Calculations on amorphous 60.3ZnO–11.7Ga₂O₃–22.3WO₃–5.6SnO₂ (mol%) with r2SCAN with HSE06's shift (remark: a learned potential made the glass) yield a calculated optical band gap (Tauc) of 3.67 eV and a RI at 633 nm of 1.946. With DFT-r2SCAN, we obtain for amorphous Si oxynitride with 55% N (remark: a learned potential made the glass) a static relative permittivity εr of 6.88. With DFT-r2SCAN, we obtain for a-Hf₀.₉Lu₀.₁O₀.₇₈N₀.₇₈ (remark: a learned potential made the glass) a static relative permittivity εr of 25.3. With r2SCAN with HSE06's shift, we obtain for amorphous 83.7SiO₂–16.3B₂O₃ (mol%) (remark: a learned potential made the glass) a calculated optical band gap (Tauc) of 8.07 eV and a RI at 633 nm of 1.469. Calculations on a-Si₁₀Se₉₀ with DFT-r2SCAN (remark: a learned potential made the glass) yield a static relative permittivity εr of 7.20. With r2SCAN+rVV10, we obtain for a-Si₀.₅₃B₀.₄₇O₁.₂₄N₀.₃₅ (remark: a learned potential made the glass) a density ρ of 2.172 g/cm3, an elastic modulus of 65.2 GPa, an average cation coordination number of 3.47, an avg. bond length of 1.549 Å and an energy of formation of -2.31 eV atom⁻¹. With DFT-r2SCAN, we obtain for amorphous 74ZnO–15MgO–11ZrO₂ (mol%) (remark: a learned potential made the glass) a static relative permittivity εr of 13.2. Calculations on a-Sb₂₆Ge₂₀Se₅₄ with r2SCAN with HSE06's shift (remark: a learned potential made the glass) yield a RI at 1550 nm of 3.435. Calculations on amorphous 58ZnO–22GeO₂–20WO₃ (mol%) with r2SCAN with HSE06's shift (remark: a learned potential made the glass) yield a calculated optical band gap (Tauc) of 4.07 eV and a RI at 633 nm of 1.905. With r2SCAN with HSE06's shift, we obtain for amorphous Bi39Ta33Hf28 oxide (remark: a learned potential made the glass) a calculated optical band gap (Tauc) of 4.03 eV and a RI at 633 nm of 2.232. With DFT-r2SCAN, we obtain for amorphous W50B40Ti10 (remark: a learned potential made the glass) a density ρ of 13.79 g/cm3, an avg. bond length of 2.581 Å and an energy of formation of -0.0709 eV atom⁻¹. Calculations on a-Si₀.₇₈Al₀.₂₂O₀.₂₉₉N₁.₀₆₁ with DFT-r2SCAN (remark: a learned potential made the glass) yield a static relative permittivity εr of 8.18. With DFT-r2SCAN, we obtain for a-Ge₃₀Se₅₀Te₂₀ (remark: a learned potential made the glass) a static relative permittivity εr of 10.9. With DFT-HSE06, we obtain for amorphous 39.7La₂O₃–41.3SiO₂–19Al₂O₃ (mol%) (remark: a learned potential made the glass) a calculated band gap including tail states of 5.34 eV. With r2SCAN with HSE06's shift, we obtain for amorphous 50B₂O₃–32Y₂O₃–18Al₂O₃ (mol%) (remark: a learned potential made the glass) a calculated optical band gap (Tauc) of 6.57 eV and a RI at 633 nm of 1.724. Calculations on amorphous Ge35Sb15S50 with DFT-r2SCAN (remark: a learned potential made the glass) yield a static relative permittivity εr of 14.9. Calculations on a-Sb₂₈Ge₂₀Se₄₇Te₅ with r2SCAN with HSE06's shift (remark: a learned potential made the glass; this method failed a lab check: Tauc gap, between like materials) yield a calculated optical band gap (Tauc) of 1.04 eV. Calculations on amorphous Si38S33Se29 with r2SCAN with HSE06's shift (remark: a learned potential made the glass) yield a RI at 1550 nm of 2.058. With DFT-r2SCAN, we obtain for amorphous Sb20Ge14Se50S16 (remark: a learned potential made the glass) a static relative permittivity εr of 12.9. With r2SCAN+rVV10, we obtain for amorphous Zn74Mg15Ge11 oxide (remark: a learned potential made the glass) a density ρ of 5.033 g/cm3, an elastic modulus of 94.2 GPa, an average cation coordination number of 4.20, an avg. bond length of 1.963 Å and an energy of formation of -1.78 eV atom⁻¹. Calculations on a-Ge₃₀As₂₆Te₃₉Se₅ with r2SCAN with HSE06's shift (remark: a learned potential made the glass) yield a RI at 1550 nm of 4.470. With r2SCAN+rVV10, we obtain for a-P₁₁Se₅₈Te₂₄S₇ (remark: a learned potential made the glass) a density ρ of 4.363 g/cm3, an elastic modulus of 14.1 GPa, an average atomic coordination of 2.18, an avg. bond length of 2.426 Å and an energy of formation of 0.0525 eV atom⁻¹. With r2SCAN+rVV10, we obtain for amorphous 57.1SiO₂–14.3La₂O₃–28.6ZrO₂ (mol%) (remark: a learned potential made the glass) a density ρ of 4.267 g/cm3, an elastic modulus of 89.3 GPa, an average cation coordination number of 5.36, an avg. bond length of 2.075 Å and an energy of formation of -3.36 eV atom⁻¹. With DFT-r2SCAN, we obtain for amorphous 60.6SiO₂–21.2La₂O₃–18.2ZrO₂ (mol%) (remark: a learned potential made the glass) a static relative permittivity εr of 14.0.